DFT results

bimolecular oxidative-addition reaction between Ir(CH₂CHCH₂)(CO)₂(g) and HCl(g) producing IrH(CH₂CHCH₂)Cl(CO)₂(g)
functional: ωB97X-D3(BJ)
remark: the path may end in a higher isomer of the product
reaction entropy ΔSr (298 K, 1 bar): -154.6 J/(mol K)
vibrational zero-point term in ΔrH: 13.2 kJ mol⁻¹

gas-phase protolysis MoO2Cl2 + (CH3)3CNH2 → MoO2((CH3)3CNH)Cl + HCl
functional: ωB97X-D3(BJ)
reaction entropy ΔSr (298 K, 1 bar): -25.0 J/(mol K)
vibrational zero-point term in ΔrH: -12.3 kJ mol⁻¹

gas-phase oxidative addition Rh(C2H4)Cp + CH3OH → RhH(C2H4)(CH3O)Cp
functional: ωB97X-D3(BJ)
reaction entropy ΔSr (298 K, 1 bar): -170.7 J/(mol K)
vibrational zero-point term in ΔrH: 2.0 kJ mol⁻¹

the gas-phase abstraction MoHCp(CO)3 + OH → MoCp(CO)3 + H2O
functional: ωB97X-D3(BJ)
reaction entropy ΔSr (298 K, 1 bar): 20.4 J/(mol K)
vibrational zero-point term in ΔrH: 11.7 kJ mol⁻¹

the gas-phase ligand exchange NbF5 + SiH3N(CH3)2 → Nb(N(CH3)2)F4 + SiH3F
functional: ωB97X-D3(BJ)
reaction entropy ΔSr (298 K, 1 bar): 1.5 J/(mol K)
vibrational zero-point term in ΔrH: -0.8 kJ mol⁻¹

the gas-phase silylation Cu(Me-amd) + Si2H6 → Cu(SiH3) + SiH3N(C(CH3)(NCH3))(CH3), Me-amd: N,N'-dimethylacetamidinate
functional: ωB97X-D3(BJ)
reaction entropy ΔSr (298 K, 1 bar): -6.0 J/(mol K)
vibrational zero-point term in ΔrH: 6.2 kJ mol⁻¹

gas-phase oxidative addition Ru(chd)(CO)2 + H2O → RuH(chd)(OH)(CO)2, chd: 1,3-cyclohexadiene
functional: ωB97X-D3(BJ) (ωB97X-V for some structures)
remark: a species has a lower, rearranged form
reaction entropy ΔSr (298 K, 1 bar): -140.8 J/(mol K)
vibrational zero-point term in ΔrH: 1.2 kJ mol⁻¹

gas-phase ligand exchange Rh(acac)(cod) + Zn(C2H5)2 → Rh(C2H5)(cod) + Zn(C2H5)(acac), acac: acetylacetonate, cod: 1,5-cyclooctadiene
functional: ωB97X-D3(BJ)
reaction entropy ΔSr (298 K, 1 bar): 11.0 J/(mol K)
vibrational zero-point term in ΔrH: -5.7 kJ mol⁻¹